hexagonal Lu$_3$Au$_3$Sb$_4$ (P6$_3$mc) by HSE06 => calculated E$_{gap}$ 0.00 eV
Sr5Si2N6 (C2/c) by r2SCAN => calculated E$_{gap}$ 1.84 eV
trigonal HgW$_2$S$_4$ (P$\bar{3}$m1) by HSE06 with spin-orbit coupling => calculated E$_{gap}$ 0.27 eV
β-hafnium nitride bromide by r²SCAN+rVV10 => calculated E$_{gap}$ 2.10 eV
Ag2BeO4 (P4/nmm) by HSE06 => calculated E$_{gap}$ 2.12 eV
monoclinic BaSnO$_2$ (P2$_1$/c) by r2SCAN => calculated E$_{gap}$ 1.80 eV
orthorhombic BaSr$_3$B$_8$S$_{16}$ (P222) by HSE06 => calculated E$_{gap}$ 3.41 eV
monoclinic K$_4$CuCl$_5$ (C2/m) by r2SCAN => calculated E$_{gap}$ 3.53 eV
Zr2FeNiSb2 (I-42d) by HSE06 => calculated E$_{gap}$ 0.95 eV
chalcopyrite beryllium silicon nitride (I$\bar{4}$2d) by HSE06+D3 => calculated E$_{gap}$ 4.88 eV
orthorhombic V$_3$Si$_2$O$_8$ (Cmce) by HSE06 => calculated E$_{gap}$ 1.88 eV
rhombohedral Ta$_3$Ru$_8$Al$_3$Sn$_2$ (R$\bar{3}$m) by r²SCAN+rVV10 => calculated E$_{gap}$ 0.00 eV
triclinic La$_3$ThW$_6$O$_{24}$ (P1) by HSE06 => calculated E$_{gap}$ 1.38 eV
Zr9Ta2C10O2 (P-3m1) by r2SCAN => calculated E$_{gap}$ 0.00 eV
orthorhombic NbFeGa$_2$ (Pbam) by r2SCAN => calculated E$_{gap}$ 0.00 eV
tetragonal Al$_4$BiSb$_3$ (I$\bar{4}$2m) by HSE06 => calculated E$_{gap}$ 1.54 eV
triclinic (NH$_4$)$_3$NaSn$_4$F$_{12}$ (P1) by HSE06 => calculated E$_{gap}$ 5.00 eV
Cs3LaH6 (Fm-3m) by HSE06 => calculated E$_{gap}$ 3.10 eV
CsCl-type rubidium bromide (Pm$\bar{3}$m) by HSE06 => calculated E$_{gap}$ 5.40 eV; vs measured: RbBr (rocksalt, Fm-3m): band gap 7.4 eV
rhombohedral SrMgSn$_2$O$_6$ (R3) by HSE06 => calculated E$_{gap}$ 3.68 eV
trigonal barium monoaluminate (P$\bar{3}$1m) by HSE06 => calculated E$_{gap}$ 6.10 eV; vs measured: BaAl2O4 (P63): band gap 5.8 eV (approximate)
tetragonal TlIn$_3$P$_4$ (I$\bar{4}$2m) by HSE06 => calculated E$_{gap}$ 0.93 eV
monoclinic BeInGeN$_3$ (Cc) by HSE06 => calculated E$_{gap}$ 3.05 eV
triclinic Sn$_2$Nb$_2$O$_7$ (P$\bar{1}$) by HSE06 => calculated E$_{gap}$ 1.25 eV; vs measured: Sn2Nb2O7 (pyrochlore, Fd-3m): band gap 2.4 eV
Ga2PBr3 (I-42d) by r2SCAN => calculated E$_{gap}$ 2.46 eV
Hf7Pt8AlGe8 (F-43m) by r2SCAN => calculated E$_{gap}$ 0.00 eV
tetragonal LiAgBeSiS$_4$ (I$\bar{4}$) by PBE0 => calculated E$_{gap}$ 4.51 eV
Na2SnGeP2 (Pmn21) by HSE06 => calculated E$_{gap}$ 1.00 eV
orthorhombic erbium sesquisulfide (Pnma) by HSE06 (remark: 4f levels left out) => calculated E$_{gap}$ 1.38 eV; vs measured: Er2S3 (monoclinic, P21/m): band gap 2.58 eV (single crystal)
Ba2CaHfH2O4 (P4/mbm) by r2SCAN => calculated E$_{gap}$ 3.40 eV
Ge10Si7 (R-3m) by HSE06 => calculated E$_{gap}$ 1.64 eV
trigonal Cu$_3$As$_5$TeO$_{18}$ (P321) by r2SCAN => calculated E$_{gap}$ 0.00 eV